First-principles data

r2SCAN on r2SCAN+rVV10 geometries gives a surface Mo atom (bonded to 10 Mo, and to N of the adsorbate; 0.1 Å above the adsorbate-free surface's top heavy atom; one of 2 alike) beside intact adsorbed 1,2,4-triazole on clean Mo(110) (adsorbate coverage of 0.89 per nm²) a Q_Bader of Mo (ground state) of 0.29 e and a Bader charge on Mo in the core-hole state, including the charge of the hole of -0.15 e.